{"formula": "bare Cu(111) vs. methylated amorphous SiO2 standing in for SiOCH, σ(Si-CH3) = 2.8 nm⁻², σ(OH) = 1.4 nm⁻²", "case": "initial uptake of bis(cyclopentadienyl)cobalt after the inhibitor aniline (100 Pa; a full layer wherever it stays), precursor gas at 10 Pa", "xc": "transition-state theory on rev-vdW-DF2//r2SCAN+rVV10 (no better than guessing on published processes)", "remark": "this method missed its lab check on sticking probabilities; first steps on ideal surfaces, not a film's selectivity; one patch of a glass that a learned potential made; the slab may have a lower form; this approach missed its lab check on selectivity; uptake on Cu(111) is rough; uptake on SiOCH is rough", "lg of the substrate-to-substrate uptake rate ratio, Cu(111) divided by SiOCH, T = 150 °C": 10.5, "lg of the substrate-to-substrate uptake rate ratio, Cu(111) divided by SiOCH, T = 250 °C": 7.4, "lg of the substrate-to-substrate uptake rate ratio, Cu(111) divided by SiOCH, T = 350 °C": 5.4}